Simulation summary

Q: What does DFT-HSE06 give for a N antisite on the Al site in wurtzite AlN [P6$_{3}$mc, No. 186] (charge -3, spin 1/2, about C1 symmetry, nucleus: Al with 4 N at 1.81 to 1.90 Å, 2.89 Å from the atom with the most spin) (remark: the sign means little, as η is near 1)?
A: The quadrupole coupling constant C$_{Q}$(²⁷Al) is 4.38 MHz and the η$_{EFG}$ is 0.94.

Q: What does PBEsol on HSE06 geometries give for Y replacing Al in sapphire (Al$_{2}$O$_{3}$) (charge +1, spin 1/2, about C1 symmetry, nucleus: Al with 5 O at 1.79 to 2.00 Å, 2.34 Å from the atom with the most spin) (remark: the sign means little, as η is near 1)?
A: The quadrupole coupling constant C$_{Q}$(²⁷Al) is -6.67 MHz.

Q: What does PBEsol on HSE06 geometries give for a Co interstitial adjacent to a substitutional Al atom in diamond cubic Si [Fd$\bar{3}$m, No. 227] (charge 0, spin 1, about C3v symmetry, nucleus: Al with 4 Si at 2.38 to 2.47 Å and 1 Co at 2.42 Å, part of the defect, 2.42 Å from the atom with the most spin)?
A: The quadrupole coupling constant C$_{Q}$(²⁷Al) is -12.2 MHz and the spin density integrated over the atom's Voronoi cell is 0.102 electrons.

Q: What does DD-PBE0 on HSE06 geometries give for Al replacing Si in sinoite (Si$_{2}$N$_{2}$O) (charge +1, spin 1, about C1 symmetry, nucleus: Al with 1 O at 1.67 Å and 3 N at 1.79 to 1.90 Å, part of the defect, 1.88 Å from the atom with the most spin) (remark: the sign means little, as η is near 1)?
A: The quadrupole coupling constant C$_{Q}$(²⁷Al) is -12.2 MHz.

Q: What does r2SCAN on HSE06 geometries give for a N vacancy adjacent to Al replacing Si in β-Si$_{3}$N$_{4}$ [P6$_{3}$/m, No. 176] (charge +1, spin 1/2, on the N site with 3 Si at a mean 1.73 Å, about Cs symmetry, nucleus: Al with 3 N at 1.77 Å, part of the defect, 3.46 Å from the atom with the most spin) (remark: this charge is never the stable one)?
A: The quadrupole coupling constant C$_{Q}$(²⁷Al) is 29.0 MHz and the spin density integrated over the atom's Voronoi cell is 0.082 electrons.

Task: estimate the PBEsol on HSE06 geometries result for F replacing O adjacent to Al replacing Si in low quartz (SiO$_{2}$) (charge +1, spin 1/2, about C1 symmetry, nucleus: Al with 3 O at 1.65 to 1.72 Å and 1 F at 1.81 Å, part of the defect, 1.72 Å from the atom with the most spin) (remark: HSE06, which gave the structure, may spread the hole too far).
Answer: quadrupole coupling constant C$_{Q}$(²⁷Al) -17.8 MHz and spin density integrated over the atom's Voronoi cell -0.006 electrons

Task: estimate the DD-PBE0 on HSE06 geometries result for Al replacing Ti in anatase TiO$_{2}$ [I4$_{1}$/amd, No. 141] (charge +1, spin 1, about Cs symmetry, nucleus: Al with 6 O at 1.87 to 2.06 Å, part of the defect, 1.98 Å from the atom with the most spin) (remark: a lower, rearranged state exists; the sign means little, as η is near 1).
Answer: quadrupole coupling constant C$_{Q}$(²⁷Al) 4.26 MHz